Computed values

orthorhombic Pt₃Si, Sb_Si defect, 1 in 8
functional: optB88-vdW
remark: doubtful: it includes the strain energy of another functional's geometry
substitution energy: 1.81 eV

Hf2TaTe6 (C2/m)
functional: HSE06+D3(BJ)
V/N: 27.3 Å³/atom

monoclinic Sn₃S₄Se₂ (C2/m, #12)
functional: r2SCAN+D3(BJ)
unit cell dimension a: 19.29 angstrom
b-axis length: 3.717 angstrom
cell length c: 6.071 angstrom
crystallographic density Dx: 4.902 g/cm3
mean distance to the closest neighbouring atom: 2.596 angstrom
conventional unit cell angle β: 90.45 degrees

K2P3 (Fmmm), neutral P vacancy (4-fold site), 30-atom cell, P-rich
functional: r2SCAN+D3(BJ)-ATM
remark: doubtful: it includes the strain energy of another functional's geometry
formation energy: 1.43 eV

monoclinic WSi₅C₆ (P2, #3)
functional: GFN1-xTB (tight binding)
density of states within about 0.4 eV of the Fermi energy: 0.438 states/eV per atom

orthorhombic Hf₃TaSiGe (Aem2, #39)
functional: HISS
V/N: 18.0 Å³/atom

SrCa3Hf4O12 (Pm), In substituting for Ca (site 2 of 3), 1 in 6
functional: HSE06
unit cell dimension a: 5.622 angstrom
b-axis length: 8.044 angstrom
cell length c: 5.761 angstrom
mean distance between the dopant and its 8 nearest neighbours: 2.735 angstrom
relative change in mean atomic volume: 0.480 %

tetragonal Ti₄NbN₄(1 0 0) (I4/m, #87), 10.0 Å film
functional: HSE06
density of states within about 0.2 eV of the Fermi energy: 0.339 states/eV per atom

monoclinic Y₃Ru₃Zn₈ (C2/m, #12)
functional: r2SCAN
density of states within about 0.4 eV of the Fermi energy: 0.566 states/eV per atom

CaAlSi (I41md), (100) surface, 4.2 Å film
functional: LDA
EA: 3.20 eV

orthorhombic YCu₂Zn(1 0 0) (Pnma, #62), 3.4 Å film
functional: r2SCAN+SOC
remark: doubtful
density of states within about 0.2 eV of the Fermi energy: 0.591 states/eV per atom

Ga2Al2TeSe5 (P1)
functional: HSE06
remark: doubtful
electron band mass: 0.20 m0

cubic MgIrCoAl(1 1 0) (F4̄3m, #216), 12.6 Å film
functional: r2SCAN
net magnetization: 0.24 μB per atom

orthorhombic FeCo₃Pd₃(0 1 0) (Imm2, #44), 5.3 Å film
functional: PET-OMat-S (machine-learned potential)
γ_surf: 1.98 J m⁻²

PdNiP (P4/nmm)
functional: MACE-MPA-0 (machine-learned potential)
formation energy from the elements: -0.51 eV atom⁻¹

orthorhombic Ge₈SiC (Imm2, #44), Al_Si defect, 1 in 5
functional: PBEsol
substitution energy: 0.33 eV

trigonal CoAg₂Cu₃(112̄0) (P3̄m1, #164), 8.0 Å film
functional: r2SCAN
mean distance to the closest neighbouring atom: 2.495 angstrom
geometric slab thickness excluding atomic radii: 7.178 angstrom
closest atom–atom distance: 2.251 angstrom

TlI3 (Pnma), (010) surface, 6.2 Å film
functional: r2SCAN
EA: 4.36 eV

monoclinic GaAlAs₂ (Pm, #6), neutral V_Ga defect (site 3 of 3), 48-atom cell, from the pure elements
functional: r2SCAN
formation energy: 4.17 eV

orthorhombic Sc₅Ge₃ (Fmmm, #69)
functional: PBEsol
density of states within about 0.4 eV of the Fermi energy: 1.080 states/eV per atom

cubic ZrRuRhGa(1 1 0) (F4̄3m, #216), 11.0 Å film
functional: SCAN+rVV10
remark: doubtful: it includes the strain energy of another functional's geometry
γ_surf: 2.44 J m⁻²

Ca4AuSnN2 (Amm2), (110) surface, 5.7 Å film
functional: r2SCAN+D3(BJ)
γ_surf: 1.01 J m⁻²

rhombohedral Nb₃VTe₈ (R3̄m, #166)
functional: r2SCAN+D3(BJ)
remark: not the ground state
density of states within about 0.4 eV of the Fermi energy: 0.456 states/eV per atom
near-EF spin polarization: 15.88 %
largest on-site spin moment: 2.007 μB

HgSnBi₂, (11-20) film, about 9 Å thick ({110} on the underlying cubic axes)
functional: AM05
calculated electronic band gap: 0.00 eV